| Compound | Symmetry | System | Theory | Work function [eV] |
|---|---|---|---|---|
| TaBeB | P63/mmc | (10-13) surface | r²SCAN | 4.37 |
| Heusler Pd2TiSn | #225 | (211) face | r²SCAN | 4.31 |